A C atom (in C5MoO5; bonded to O and Mo; one of 5 alike) of reacted Mo(CO)6 (split into C5MoO5 (on Ge and Si) and CO (on Si)) on clean Si0.5Ge0.5(100)-p(2×2) with buckled dimers (areal coverage of 0.82 per square nanometer) was studied in PBEsol ΔSCF on r²SCAN+rVV10 geometries (remark: not checked against measurements; one random arrangement of the alloy; other products may be lower; less sure, as electrons probably drifted into a level that the hole pulls down), where its C 1s CLS relative to the C bonded to O and Mo in gas-phase molybdenum hexacarbonyl equals -1.90 eV.
An O atom (bonded to 4 Zn; 3.28 Å from the defect) at interstitial H (charge -1; as a hydroxyl; nearest metals Zn at 2.0 Å, Zn at 2.3 Å, Zn at 2.5 Å, Zn at 2.5 Å and Zn at 2.8 Å) in a-InZnO (In:Zn = 1:5) was studied in r2SCAN meta-GGA (remark: such values missed their lab check; a learned potential made the glass; it may ionize in a larger cell; metals trap two of the electrons, and in HSE06 such forms are almost never as stable as charge +1), where its ¹⁷O NMR quadrupolar coupling parameter C_Q equals 2.88 MHz and its EFG tensor asymmetry equals 0.13.
A defect pair of N incorporated on the O sublattice and Mg incorporated on the In sublattice in bixbyite In2O3 (Ia-3) (charge +1, spin 1/2, on the In site with 6 O at a mean 2.19 Å, about C1 symmetry, nucleus: Mg with 5 O at 2.02 to 2.12 Å and 1 N at 2.34 Å, part of the defect, 2.34 Å from the atom with the most spin) was studied in r²SCAN on HSE06 geometries (remark: the isotropic part lacks core polarization), where its A_iso(²⁵Mg) equals 4.09 MHz and its ²⁵Mg axial hyperfine parameter b (A∥ = a + 2b) equals -0.27 MHz.
the gas-phase dissociation Pt(CO)3(CNMe) → Pt(CO)3 + CNMe (CNMe: methyl isocyanide) was studied in B2GP-PLYP-D3(BJ)//ωB97X-D3(BJ) (remark: not checked against measurements), where its 0 K bond dissociation energy equals 1.00 eV.
Within HISS, V_Ge near the Al2O3/Ge(001) interface (interface 1: upper (001) face of Ge next to Al2O3, distance into Ge: 4.7 Å, site coordination: 4 Ge) (remark: one site in one model; not converged with the cell's size; the same calculation in HSE06 missed its lab check) is found to have a spacing of the (q/q−1) and (q+1/q) charge transition levels, U_eff = ε(q/q−1) − ε(q+1/q), at q = 0 of 0.32 eV, a spacing of the (q/q−1) and (q+1/q) charge transition levels, U_eff = ε(q/q−1) − ε(q+1/q), at q = -1 of -0.21 eV and a spacing of the (q/q−1) and (q+1/q) charge transition levels, U_eff = ε(q/q−1) − ε(q+1/q), at q = -2 of 0.69 eV.
gaseous Si(vinyl)F3 (name: trifluoro(vinyl)silane) was studied in binary-encounter-Bethe (BEB) theory on G0W0 levels//ωB97X-D3(BJ) (remark: not checked against measurements), where its total ionisation cross section σ_ion for 100 eV electrons equals 10.2 Å², its total ionisation cross section σ_ion for 200 eV electrons equals 8.84 Å², its total ionisation cross section σ_ion for 500 eV electrons equals 5.58 Å² and its total ionisation cross section σ_ion for 1000 eV electrons equals 3.48 Å².
N in an interstitial position in m-ZrO2 (net magnetization 1 μB (q = -2), 0 μB (q = -3)) was studied in HSE06 hybrid DFT (remark: one charge is never the lowest (negative U); the carrier changes its orbital on the way; the host also self-traps holes; from an extrapolated curve; such barriers missed their lab check, and real ones can be far lower), where its classical h⁺ capture barrier (CCD curve crossing, q_initial = -3) equals 0.25 eV.
Within PBEsol on HSE06 geometries, a defect pair of Be incorporated on the Si sublattice and B incorporated on the C sublattice in 4H-SiC (4H polytype, charge -2, spin 1/2, on the hexagonal site of Si and the quasi-cubic site of C, about Cs symmetry, nucleus: C with 3 Si at 1.84 Å and 1 Be at 1.85 Å, 3.13 Å from the atom with the most spin) is found to have an isotropic HFCC for ¹³C of 8.49 MHz, an anisotropic ¹³C HFC A_aniso (A∥ = A_iso + 2A_aniso) of 3.01 MHz and an atomic spin population (Voronoi partitioning) of 0.029 electrons.
Within HSE06 hybrid DFT, an O vacancy near the interface of orthorhombic HfO2(100) on amorphous SiO2 (d = 5.7 Å from interface 1 into a-SiO2, local coordination 2 × Si) (remark: one site in one model; a metastable level; includes a wider rearrangement of the stack; this method missed its lab check; includes rebonding) is found to have a vertical +1 → 0 transition level above the valence band maximum of orthorhombic HfO2 of 5.61 eV, an E_relax after vertical transition (+1 → 0) of 3.77 eV and a mass-weighted displacement ΔQ between charge states +1 and 0 of 14.2 amu^½ Å.
A C atom (bonded to 3 H and C; C-C 1.52 Å) of intact adsorbed Hf(NEtMe)4 on fluorinated monoclinic HfO2(-111) with a surface F density of 18.3 × 10¹⁴ cm⁻² (areal coverage of 0.76 per square nanometer) was studied in r²SCAN ΔSCF on r²SCAN+rVV10 geometries (remark: its lab check passed, but had no case like this; the surface is metastable, as it has a lower form; a bond of the surface opens), where its C 1s BE (vs. E_vac of the adsorbate-free surface, one-point calibration to experiment) equals 291.77 eV.
Within rev-vdW-DF2//r²SCAN+rVV10, the etch step (*N)3Si(NH2) + HF(g) → (*N)2SiF(NH2) + *NH (HF breaking the Si-N back bond, with a neighbouring group of the surface as the proton's relay) on amorphous Si3N4 substrate covered with NH2 at 4.3 per nm² and NH at 4.3 per nm² (at the silicon atom originally bound to nitrogen at 1.72, 1.75, 1.77 and 1.77 Å, with the 1.77 Å bond being cleaved, 1.16 nm² slab model) (remark: r2SCAN+rVV10 missed its lab check on barriers; a barrierless path may exist; a higher saddle may lie on the way; its edge-sharing tetrahedra may be unusually reactive; one patch of a glass that a learned potential made; one site of one small amorphous model; the saddle covers only a later part of the step; the surface is metastable, as it has a lower form) is found to have an energy barrier from the adsorbed reactants to the transition state of 2.16 eV and a transition-state energy relative to the separated reactants of 1.18 eV.
an Ir atom inserted into amorphous SrTiO3 (net charge +1, Fermi energy at midgap, cell average over ground-state sites) was studied in HSE06 on r²SCAN geometries (remark: not checked against measurements; a learned potential made the glass), where its solution energy (atomic Ir reference) equals -4.57 eV.
Within r2SCAN meta-GGA, I trapped at a vacancy of Ti in Ti2N (P42/mnm) (I next to 8 Ti and 2 N, host N displaced off the lattice sites) (remark: not checked against measurements; the lowest interstitial has a host atom off its site, which may take a high barrier to reach; in the undisturbed crystal it would dissolve less, bind to vacancies more strongly and perhaps move faster; the small cell strains the interstitial, raising its energy) is found to have a ZPE-uncorrected E_bind(I_i–vacancy) with attraction taken as positive of 5.44 eV and a ZPE-corrected binding energy of interstitial iodine to the vacancy (positive for attraction) of 5.45 eV.
Within RPBE on r²SCAN+rVV10 geometries, the short-circuited Pt/PbZr0.5Ti0.5O3/Pt heterostructure (tetragonal P4mm film, all layers (001)-oriented) (16 cation planes thick, ending in (Zr,Ti)O2 below and PbO above, ordered alloy, fcc Pt strained to fit the film, abrupt single-domain model, at the bottom electrode) (remark: the same calculation in r2SCAN+rVV10 missed its lab check; includes any change in the interface's bonding) is found to have a change in the interfacial barrier EC − EF on ferroelectric switching (P away from minus toward the electrode) of 0.52 eV.
Within r²SCAN + defect scattering theory, a defect pair of a vacant Lu site and N in an interstitial position in LuAl3 (Pm-3m) (remark: not checked against measurements) is found to have a residual resistivity increase per at.% of defects, dilute limit of 24.2 μΩ cm per at.%.
COOH adsorbed on Ru(10-15) with a precoverage of 5.9 C2H5 nm⁻² (lateral cell area: 1.35 nm²) was studied in rev-vdW-DF2 (remark: the layer rearranges into a higher form than its reference, and a lower one may exist; the layer has a lower arrangement that the search missed; the search may have missed a lower arrangement of the layer), where its d(O_ads–Ru_surf), shortest equals 2.19 Å, its d(C_ads–Ru_surf), shortest equals 2.01 Å, its maximum O–C bond distance in the adsorbate equals 1.34 Å and its r(O–H) within the adsorbate equals 0.98 Å.